{"compound": "(100) Al3PAs2 surface", "space_group": "#119", "system": "3.9-Å-thick slab", "method": "LDA", "γ_surf [J/m²]": 0.80}
{"compound": "(11-20) MgNiO2 surface", "space_group": "#166", "system": "4.5-Å-thick slab", "method": "GGA-PBE", "magnetization M [μB per atom]": 0.33}
{"compound": "(110) CoNi2Cu2 surface", "space_group": "#139", "system": "7.0-Å-thick slab", "method": "optB88-vdW", "magnetization M [μB per atom]": 0.56}
{"compound": "SnGeSiN4", "space_group": "#6", "system": "gallium substitutional on germanium (site 1 of 2), 1 out of 4", "method": "GGA-PBE", "remark": "doubtful: the moment doesn't fit the electron count, so bands are partly filled on this k-mesh", "total spin moment ms of the cell [Bohr magnetons]": 0.676, "maximum spin magnetic moment on a single atom [Bohr magnetons]": 0.218}